Formula, Symmetry, Functional, Remark, Formation energy from the elements [eV/atom], experimental value
Pt2YLaB2N2, P4mm, rev-vdW-DF2, doubtful: it includes the strain energy of another functional's geometry, -1.22, -
Pb4Se2STe, Cmmm, r²SCAN-L, -, -0.63, -
CuLuGe, P63mc, LDA, -, -0.71, -
CSi13, R3m, GGA-PBEsol, -, 0.14, -
Ba4SeTe3, Cmmm, mBEEF, -, -2.13, -
Ga2PtSrSi, I4mm, rMS-RPBEl, doubtful: it includes the strain energy of another functional's geometry, -0.65, -
Li2KF3, Immm, GGA-PBEsol, -, -2.88, -
BaAg2SiSe3S, Cm, GGA-PBEsol, -, -0.81, -
Cd4Al2AsPN8, Pm, PET-OMat-S (machine-learned potential), -, -0.27, -
TaLuC2, R-3m, GGA-PBEsol, -, -0.69, -
Mo3Nb, P4/mmm, TM, -, -0.08, -
Rb2NaAuO, P4/mmm, WC, doubtful: it includes the strain energy of another functional's geometry, -0.67, -
GaAgZr6, Pm-3, TM, -, -0.19, -
CsKH2Cl4, I422, GGA-PBEsol, -, -1.34, -
Ga2Pd, I4/mcm, PET-MAD-S 1.6 (machine-learned potential), -, -0.40, -
NaAlVO4, I-4, r²SCAN+D3(BJ), -, -2.65, -
Al2Cu5Au, I4/mmm, MACE-MPA-0 (machine-learned potential), -, -0.18, -
HgCd6Te7, R3m, r²SCAN, -, -0.51, -
SnRb2Cl4Br2, I4/mmm, GGA-PBEsol, -, -1.49, -
Sr2GeTe2F2, P-4m2, rSCAN, doubtful: it includes the strain energy of another functional's geometry, -2.30, -
Cd3CaF8, Pm-3m, BEEF-vdW, -, -2.75, -
Cu8Ni3Co, P-3m1, GGA-PBEsol, -, 0.04, -
HgTlAs3O6, R3, r²SCAN+rVV10, -, -1.04, -
TaGe, I41md, PBEsol+SOC, doubtful: it includes the strain energy of another functional's geometry, -0.07, -
AuTi2, I4/mmm, rMS-RPBEl, -, -0.43, -
SnMo3Ti3Ge, R3, optB88-vdW, doubtful: it includes the strain energy of another functional's geometry, -0.18, -
In2Te, Cmcm, BEEF-vdW, -, -0.21, "In2Te (phase not stated): formation enthalpy = -19 kcal/mol, or -0.275 eV/atom (298 K)"
SnZnZrMg, Pmmm, r²SCAN, -, -0.34, -
1T-SnSe2, -, r²SCAN+D3(BJ), -, -0.44, formation enthalpy = -124.7 kJ/mol (298 K)
Cs2NaTaTe4, I-42m, r²SCAN, -, -0.95, -
SnHgLi2Te4, I-42m, PET-OMAD-S (machine-learned potential), -, -0.45, -
LuLaO3, Pnma, MACE-MPA-0 (machine-learned potential), -, -3.74, -